Crystal	Symmetry	System	Method	Result
Ir3Pt2P2	C2/c	-	r2SCAN+rVV10	formation energy per atom -0.16 eV atom⁻¹
YScO2	R-3m	(0001) surface	r²SCAN	specific surface energy 1.33 J m-2